First-principles data

According to r²SCAN+rVV10, against HSE06's band edges, Ge on the As site in Al2AsLiS2 (I-4m2, #119) has a depth of the donor charge transition level from the CBM of 2.24 eV, an acceptor ionization energy ΔEA from the valence band edge of 1.27 eV, a trap depth of the deepest defect level, relative to the nearest band edge of 1.27 eV, a defect emission peak energy of 1.10 eV and a classical capture barrier of 0.71 eV.

According to DFT (r2SCAN), La6Ce3N10 (C2/m) has a shear modulus μ of 50 GPa and an E of 132 GPa.

At the DFT (r2SCAN) level, the (001) face of Al2GeS (I-42d, #122) shows a specific surface energy of 1.0 J/m2.

At the r²SCAN+rVV10 level, the (141) surface of AgBi3 (Imm2) shows a specific surface energy of 0.5 J/m2.

At the DFT (r2SCAN) level, Ni2Sn5 (P4/nmm) shows a compression modulus of 83 GPa.

According to DFT (r2SCAN), the (010) face of vaterite BLuO3 (C2/c, #15) has a specific surface energy of 0.9 J/m2.

At the DFT (r2SCAN) level, Pt3Sb (I4/mmm, #139) shows a formation energy per atom of -0.2 eV per atom.

At the DFT (r2SCAN) level, Li3Pd (Fm-3m, #225) shows a magnetic moment per atom of 0.0 μ_B/atom.